Computed values

[MACE-MPA-0 (machine-learned potential)] Mg2HgZn2Te5 (No. 160): lowest zone-center optical phonon frequency (negative if imaginary) = 23.03 cm⁻¹
[vdW-DF-cx] W3S2Se2Te2 (P3m1), -1% biaxial strain in the (0001) plane: strain energy per atom = 3.117 meV per atom, mean in-plane stress (negative in compression) = -2.317 GPa
[MACE-MPA-0 (machine-learned potential)] La2Ni4RhB4 (No. 69) (remark: doubtful: it relaxed to a cell whose proportions differ from the given one's by over 8%): B0 = 159 GPa
[LDA (VWN)] ScZrBi (No. 139), (110) plane strained biaxially by -4.5%: calculated band gap = 0.00 eV
[PET-MAD-S 1.6+D3(BJ) (machine-learned potential)] C5H4N2Se2 (P21/m): average volume per atom = 11.8 Å³ per atom
[PET-OMat-S+D3(BJ) (machine-learned potential)] Bi4Sb2S9 (No. 8) (remark: without LO-TO splitting): highest optical phonon frequency at Γ = 274 cm⁻¹
[evGW0@r²SCAN] Ga4TaNb3O16 (No. 5), [001] axis strained uniaxially by -1.2%: calculated smallest direct gap = 5.296 eV
[GGA-PBEsol] NiPd5Cd2 (No. 139): magnetic moment per atom = 0.14 μ_B/atom